Computed values

## reactant complex of the gas-phase reaction MoH2Cp2 + SiH3OSiOSiH3 → MoH(SiH(OSiH3)2)Cp2, singlet; second reactant: a molecular model of a twofold Si, which is a silylene; surface modeled: silica
ωB97M-V//ωB97X-D3(BJ) results
remark: not checked against measurements
enthalpy relative to the separated reactants at 298 K: -39.5 kJ mol⁻¹

## gas-phase adduct of RhCl(CO)₂ with Si₂Cl₆ preceding the silylation step that forms Rh(SiCl₃)(CO)₂ and SiCl₄, spin multiplicity 1
ωB97M-V//ωB97X-D3(BJ) results
remark: not checked against measurements
enthalpy relative to the separated reactants at 298 K: -69.9 kJ mol⁻¹

## product complex of the gas-phase ligand exchange Mo(CH2CHCH2)Cp(CO)2 + BH3 → MoHCp(CO)2 + BH2CH2CHCH2, spin multiplicity 1
r2SCAN-D4//ωB97X-D3(BJ) results
remark: not checked against measurements
enthalpy relative to the separated reactants at 298 K: -76.7 kJ mol⁻¹

## initial complex of PtF₆ with AlCl₃ on the gas-phase ligand-exchange pathway to PtClF₅ + AlCl₂F, spin multiplicity 3
PW6B95-D3(BJ)//ωB97X-D3(BJ) results
remark: not checked against measurements; strong spin-orbit coupling is left out
enthalpy relative to the separated reactants at 298 K: -275.1 kJ mol⁻¹

## complex of Ga(CH₃)F₂ with Al(CH₃)₂F formed when GaF₃ and Al(CH₃)₃ exchange ligands in the gas phase, spin multiplicity 1
r2SCAN-D4//ωB97X-D3(BJ) results
remark: not checked against measurements
enthalpy relative to the separated reactants at 298 K: -326.8 kJ mol⁻¹

## the reactant complex of the gas-phase reaction WF6 + Si(NH2)4 → W(NH2)F5 + SiF(NH2)3, singlet; second reactant: a molecular model of an amino group; surface modeled: silicon nitride
r2SCAN-D4//ωB97X-D3(BJ) results
remark: not checked against measurements
enthalpy relative to the separated reactants at 298 K: -50.9 kJ mol⁻¹

## the reactant complex of the gas-phase reaction MoO2Br2 + Si(NH2)4 → MoO(NHSi(NH2)3)(OH)Br2, singlet; second reactant: a molecular model of an amino group; surface modeled: silicon nitride
ωB97M-V//ωB97X-D3(BJ) results
remark: not checked against measurements
enthalpy relative to the separated reactants at 298 K: -110.2 kJ mol⁻¹

## the reactant complex of the gas-phase oxidative addition Ir(EtCp) + H2O → IrH(EtCp)(OH), triplet
PBE0-D3(BJ)//ωB97X-D3(BJ) results
remark: not checked against measurements; strong spin-orbit coupling is left out
enthalpy relative to the separated reactants at 298 K: -85.5 kJ mol⁻¹

## initial complex of WO₂Cl₂ with Al(CH₃)₃ on the gas-phase ligand-exchange pathway to WO₂(CH₃)Cl + Al(CH₃)₂Cl, spin multiplicity 1
PW6B95-D3(BJ)//ωB97X-D3(BJ) results
remark: not checked against measurements
enthalpy relative to the separated reactants at 298 K: -65.6 kJ mol⁻¹

## reactant complex for gas-phase abstraction from AlH(CH₃)₂ by NH₂ to give Al(CH₃)₂ and NH₃, 2S+1 = 2
r2SCAN-D4//ωB97X-D3(BJ) results
remark: not checked against measurements
enthalpy relative to the separated reactants at 298 K: -148.1 kJ mol⁻¹

## product complex of the gas-phase ligand exchange Ti(CH3CH(CH3)O)4 + AlH3 → TiH(CH3CH(CH3)O)3 + AlH2(CH3CH(CH3)O), spin multiplicity 1
PBE0-D3(BJ)//ωB97X-D3(BJ) results
remark: not checked against measurements
enthalpy relative to the separated reactants at 298 K: -167.4 kJ mol⁻¹

## reactant-side complex on the gas-phase abstraction pathway from GaF₃ + H to GaF₂ + HF, 2S+1 = 2
r2SCAN-D4//ωB97X-D3(BJ) results
remark: not checked against measurements
enthalpy relative to the separated reactants at 298 K: -20.9 kJ mol⁻¹

## intermediate of the gas-phase ligand exchange Al(CH3CH(CH3)O)(CH3)2 + SiH2Cl2 → Al(CH3)2Cl + SiH2ClOCH(CH3)2, spin singlet, new bonds made and old ones not yet broken, off-path
r2SCAN-D4//ωB97X-D3(BJ) results
remark: not checked against measurements
enthalpy relative to the separated reactants at 298 K: -61.9 kJ mol⁻¹

## the reactant complex of the gas-phase ligand exchange GaF3 + SiH2Cl2 → GaClF2 + SiH2ClF, singlet
r2SCAN-D4//ωB97X-D3(BJ) results
remark: not checked against measurements
enthalpy relative to the separated reactants at 298 K: -59.5 kJ mol⁻¹

## reactant complex of the gas-phase reaction HfCpCl3 + cyclo[OSiH2OSiH2] → Hf(OSiH2OSiH2(cyclo[CHCHCHCHCH]))Cl3, singlet; second reactant: a molecular model of a siloxane ring of two Si; surface modeled: silica
PW6B95-D3(BJ)//ωB97X-D3(BJ) results
remark: not checked against measurements
enthalpy relative to the separated reactants at 298 K: -76.4 kJ mol⁻¹

## precursor complex in the gas-phase ligand metathesis of In(CH₃)₃ with SiH₃N(CH₃)₂ yielding In(N(CH₃)₂)(CH₃)₂ and SiH₃CH₃, spin multiplicity 1
PW6B95-D3(BJ)//ωB97X-D3(BJ) results
remark: not checked against measurements
enthalpy relative to the separated reactants at 298 K: -54.4 kJ mol⁻¹

## intermediate of the gas-phase ligand exchange Al(CH3CH(CH3)O)(CH3)2 + AlH3 → AlH(CH3CH(CH3)O)(CH3) + AlH2(CH3), on the singlet surface, new bonds made with the old ones still present
PBE0-D3(BJ)//ωB97X-D3(BJ) results
remark: not checked against measurements
enthalpy relative to the separated reactants at 298 K: -115.3 kJ mol⁻¹

## reactant complex of the gas-phase protolysis NiCp2 + N2H4 → Ni(NH2NH)Cp + CpH, spin multiplicity 3
PBE0-D3(BJ)//ωB97X-D3(BJ) results
remark: not checked against measurements
enthalpy relative to the separated reactants at 298 K: -12.7 kJ mol⁻¹

## the reactant complex of the gas-phase abstraction Ru(dmpd)2 + H → Ru(CH3C(CH2)CHC(CH2)CH2)(dmpd) + H2, doublet; dmpd: 2,4-dimethylpentadienyl
PW6B95-D3(BJ)//ωB97X-D3(BJ) results
remark: not checked against measurements
enthalpy relative to the separated reactants at 298 K: -57.5 kJ mol⁻¹

## intermediate of the gas-phase protolysis CoCp2 + HI → CoCpI + CpH, doublet, whose only reacting bonds are the old Co-C and the new H-C
ωB97M-V//ωB97X-D3(BJ) results
remark: not checked against measurements
enthalpy relative to the separated reactants at 298 K: 69.4 kJ mol⁻¹

## reactant complex for gas-phase abstraction from ZnCl₂ by CH₃ to give ZnCl and CH₃Cl, 2S+1 = 2
ωB97M-V//ωB97X-D3(BJ) results
remark: not checked against measurements
enthalpy relative to the separated reactants at 298 K: -26.1 kJ mol⁻¹

## the product complex of the gas-phase reaction Hf(N(CH3)2)3Cp + Si(OH)(NH2)3 → Hf(OSi(NH2)3)(N(CH3)2)2Cp + HN(CH3)2, singlet; second reactant: a molecular model of a silanol on nitride; surface modeled: silicon nitride
PBE0-D3(BJ)//ωB97X-D3(BJ) results
remark: not checked against measurements
enthalpy relative to the separated reactants at 298 K: -139.4 kJ mol⁻¹

## reactant complex (RC) for TiI₄ + HN(CH₃)₂ → Ti(N(CH₃)₂)I3 + HI (protolysis, gas phase), spin multiplicity 1
ωB97M-V//ωB97X-D3(BJ) results
remark: not checked against measurements
enthalpy relative to the separated reactants at 298 K: -70.9 kJ mol⁻¹

## the product complex of the gas-phase reaction MoOF4 + Si(NH2)4 → MoO(NH2)F3 + SiF(NH2)3, singlet; second reactant: a molecular model of an amino group; surface modeled: silicon nitride
PBE0-D3(BJ)//ωB97X-D3(BJ) results
remark: not checked against measurements
enthalpy relative to the separated reactants at 298 K: -137.1 kJ mol⁻¹